DFT results

Crystal	Symmetry	Theory	Result
Cu2 Sn1 Te3	No. 9	r²SCAN+rVV10	main component Vzz of the EFG tensor at Sn -7.95 ×10²¹ V/m²; EFG asymmetry (Sn) 0.76
Au4ZnIn	Imma	r2SCAN	maximum ρλ over the transport axes 12.1 ×10⁻¹⁶ Ω m²
KPO3	Pnma	r²SCAN+SOC	valence-band spin splitting Δv 0.00 meV; coefficient α of the SOC-induced valence-band spin splitting 0.00 eV Å; spin-orbit-induced spin splitting in the conduction band 0.00 meV; conduction-band spin-splitting coefficient α 0.00 eV Å
Ba1 I6 Sr2	No. 12	r²SCAN+rVV10	mean atoms-in-molecules (AIM) charge on Ba 1.50 e; mean atoms-in-molecules (AIM) charge on Sr 1.55 e; mean atoms-in-molecules (AIM) charge on I -0.77 e